First-principles data

Q: What does rev-vdW-DF2 give for B in place of one Co atom 0.9 Å below the Co/Si-terminated CoSi(100) surface (B relaxes off the site)?
A: The signed vertical distance of B above the clean slab's top atoms is 0.31 Å, the off-site displacement of B is 1.40 Å, the d_min(B–Co) is 1.94 Å, the d_min(B–Si) is 2.09 Å, the B Bader charge is -0.64 e and the max. host atom displacement is 0.23 Å.

Task: estimate the rev-vdW-DF2 result for stepped Mo(321) with one Mo atom at a depth of 4.0 Å replaced by B.
Answer: signed vertical distance of B above the clean slab's top atoms -3.92 Å, off-site displacement of B 0.60 Å, d_min(B–Mo) 2.34 Å, B Bader charge -0.66 e and max. host atom displacement 0.13 Å

Task: estimate the rev-vdW-DF2 result for the Al3Ti(110) slab with one B atom substituted at the Ti site 1.3 Å below its Al-terminated surface (boron relaxes away from the ideal site) (remark: metastable, as a structure with a displaced host atom lies lower).
Answer: signed vertical distance of B above the clean slab's top atoms -2.30 Å, off-site displacement of B 1.65 Å, d_min(B–Al) 2.08 Å, d_min(B–Ti) 2.21 Å, B Bader charge -2.47 e and max. host atom displacement 0.24 Å

Task: estimate the rev-vdW-DF2 result for a single B-for-Ti substitution 4.2 Å under the Al-terminated (110) face of γ-phase TiAl (indices in the basis of the four-atom cell's lattice vectors).
Answer: signed vertical distance of B above the clean slab's top atoms -4.23 Å, off-site displacement of B 0.18 Å, d_min(B–Ti) 2.48 Å, d_min(B–Al) 2.68 Å, B Bader charge -1.26 e and max. host atom displacement 0.41 Å

Task: estimate the rev-vdW-DF2 result for B substituting for one Al atom at a depth of 4.7 Å in Al-terminated θ-CuAl2(001) (boron relaxes away from the ideal site) (remark: run without spin, though it may be magnetic).
Answer: signed vertical distance of B above the clean slab's top atoms -4.66 Å, off-site displacement of B 1.24 Å, d_min(B–Al) 2.20 Å, d_min(B–Cu) 2.41 Å, B Bader charge -1.86 e and max. host atom displacement 0.11 Å

Task: estimate the rev-vdW-DF2 result for B substituting for one Ta atom in the first layer of the Ta(110) surface (boron relaxes away from the ideal site).
Answer: signed vertical distance of B above the clean slab's top atoms -0.58 Å, off-site displacement of B 0.94 Å, d_min(B–Ta) 2.33 Å, B Bader charge -1.17 e and max. host atom displacement 0.09 Å

Q: What does rev-vdW-DF2 give for the RuAl(100) slab with one B atom substituted at the Ru site 4.3 Å below its Al-terminated surface (boron relaxes away from the ideal site)?
A: The signed vertical distance of B above the clean slab's top atoms is -5.02 Å, the off-site displacement of B is 0.95 Å, the d_min(B–Ru) is 2.12 Å, the d_min(B–Al) is 2.16 Å, the B Bader charge is -0.76 e and the max. host atom displacement is 0.29 Å.

Task: estimate the rev-vdW-DF2 result for B in place of one Ti atom 2.2 Å below the TiN(100) surface (B relaxes off the site) (remark: run without spin, though it may be magnetic).
Answer: signed vertical distance of B above the clean slab's top atoms -1.61 Å, off-site displacement of B 0.95 Å, d_min(B–N) 1.47 Å, B Bader charge 2.01 e and max. host atom displacement 0.32 Å

Q: What does rev-vdW-DF2 give for a single B dopant replacing a host atom 2.2 Å under the Ir(111) surface (boron relaxes away from the ideal site)?
A: The signed vertical distance of B above the clean slab's top atoms is -1.22 Å, the off-site displacement of B is 1.55 Å, the d_min(B–Ir) is 2.04 Å, the B Bader charge is 0.50 e and the max. host atom displacement is 0.17 Å.

Q: What does rev-vdW-DF2 give for B in place of one Rh atom 0.2 Å below the Al/Rh-terminated RhAl(110) surface?
A: The signed vertical distance of B above the clean slab's top atoms is -0.42 Å, the off-site displacement of B is 0.59 Å, the d_min(B–Rh) is 2.16 Å, the d_min(B–Al) is 2.21 Å, the B Bader charge is -0.98 e and the max. host atom displacement is 0.31 Å.

Task: estimate the rev-vdW-DF2 result for a single B dopant replacing a host atom 3.6 Å under the Cu(100) surface.
Answer: signed vertical distance of B above the clean slab's top atoms -3.54 Å, off-site displacement of B 0.44 Å, d_min(B–Cu) 2.23 Å, B Bader charge -0.26 e and max. host atom displacement 0.18 Å

Q: What does rev-vdW-DF2 give for the boron atom adsorbed on the Al/Ni termination of NiAl(110) (B coverage 1.4 atoms/nm², lowest-energy site)?
A: The signed vertical distance of B above the clean slab's top atoms is 0.51 Å, the d_min(B–Ni) is 1.86 Å, the d_min(B–Al) is 2.16 Å and the B Bader charge is -1.10 e.

Q: What does rev-vdW-DF2 give for substitutional B at the Ti site 5.1 Å below the Si/Ti-terminated Ti5Si3(0001) surface (boron relaxes away from the ideal site)?
A: The signed vertical distance of B above the clean slab's top atoms is -3.96 Å, the off-site displacement of B is 2.00 Å, the d_min(B–Ti) is 2.25 Å, the B Bader charge is -1.28 e and the max. host atom displacement is 0.23 Å.

Task: estimate the rev-vdW-DF2 result for the B_Si defect in the topmost plane of the Si-terminated (10-12) surface of TaSi2.
Answer: signed vertical distance of B above the clean slab's top atoms -0.70 Å, off-site displacement of B 0.74 Å, d_min(B–Si) 2.11 Å, d_min(B–Ta) 2.35 Å, B Bader charge -1.10 e and max. host atom displacement 0.10 Å

Q: What does rev-vdW-DF2 give for B in place of one Si atom in the top plane of the Ru/Si-terminated CsCl-type RuSi(110) surface?
A: The signed vertical distance of B above the clean slab's top atoms is -0.46 Å, the off-site displacement of B is 0.48 Å, the d_min(B–Ru) is 2.27 Å, the d_min(B–Si) is 2.63 Å, the B Bader charge is -0.06 e and the max. host atom displacement is 0.20 Å.